DFT results

A neutral Te vacancy (site 3 of 7) in Cd2Hg3Zn2Te7 [Cm] (42-atom cell, from the pure elements) was studied in vdW-DF3-opt1 (remark: doubtful: it includes the strain energy of another functional's geometry), where its E<sub>f</sub> equals 1.80 eV.

A neutral Ge-on-Pd antisite in PdNiGe [P4/nmm] (24-atom simulation cell, with respect to the elemental phases) was studied in SevenNet-l3i5 (machine-learned potential), where its E<sub>f</sub> equals 1.41 eV.

A neutral vacant S site (site 1 of 2) in Cd<sub>2</sub>SSe [P-1] (36-atom simulation cell, with respect to the elemental phases) was studied in r2SCAN (remark: doubtful), where its E<sub>f</sub> equals 2.55 eV.

A neutral vacant Pb site (next to 2 Se and 4 Te) in Pb<sub>3</sub>Sn<sub>3</sub>SeTe<sub>5</sub> [P2/m] (24-atom simulation cell, with respect to the elemental phases) was studied in r2SCAN+rVV10 (remark: doubtful: it includes the strain energy of another functional's geometry), where its E<sub>f</sub> equals 1.41 eV.

Within HSE06, a neutral Zn interstitial in La6RhZn2 [P-62m] (27-atom cell, from the pure elements) (remark: doubtful: it includes the strain energy of another functional's geometry) is found to have an E<sub>f</sub> of -0.41 eV.

A neutral vacant Pd site in MgScPdNi [F-43m] (32-atom simulation cell, with respect to the elemental phases) was studied in OFR2 (remark: doubtful: it includes the strain energy of another functional's geometry), where its E<sub>f</sub> equals 1.75 eV.

A neutral native Cd interstitial in Cd<sub>5</sub>ZnS<sub>6</sub> [Pm] (24-atom simulation cell, with respect to the elemental phases) was studied in PBEsol, where its E<sub>f</sub> equals 2.71 eV.

Within r2SCAN, a neutral vacant Cu site in Ti<sub>3</sub>Cu<sub>2</sub>O [P4<sub>1</sub>32] (24-atom simulation cell, with respect to the elemental phases) is found to have an E<sub>f</sub> of 2.22 eV.